{"compound": "calcium fluoride", "space_group": "Fm-3m, #225", "system": "Ni–vacancy pair moving on the Ca sublattice, path: the lowest for long-range travel, charge -2", "method": "GGA-PBEsol", "remark": "a rival form or path lies close; the supercell may bias an open shell's anisotropy; not checked against measurements", "slope of the migration barrier with tensile biaxial strain in the (001) plane (minimum over orientations) [meV/%]": -161, "slope of the migration barrier with tensile biaxial strain in the (001) plane (maximum over orientations) [meV/%]": -4, "slope of the migration barrier with tensile strain under uniaxial stress along [110] (minimum over orientations) [meV/%]": -77, "slope of the migration barrier with tensile strain under uniaxial stress along [110] (maximum over orientations) [meV/%]": 75}
{"compound": "theta-alumina", "system": "Co diffusing interstitially, path: the lowest for long-range travel along one line, charge 0", "method": "HSE06 hybrid DFT", "remark": "a rival form or path lies close; the supercell may bias an open shell's anisotropy; not checked against measurements", "slope of the migration barrier with tensile biaxial strain in the (001) plane [meV/%]": -24, "slope of the migration barrier with tensile strain under uniaxial stress along [100] [meV/%]": 4}